Calculated properties

SrCaCo4Ga3B in C2 | MACE-MPA-0 (machine-learned potential) | Hill-averaged shear modulus G_H: 26.19 GPa | Young's modulus (Voigt–Reuss–Hill average): 70.39 GPa | highest phonon frequency at q = 0 for the cell used in the calculation: 553.0 cm^-1 | polycrystalline Poisson's ratio ν (Hill average): 0.344 | longitudinal acoustic velocity (polycrystalline average): 4.381 km/s | isotropic aggregate V_S: 2.137 km/s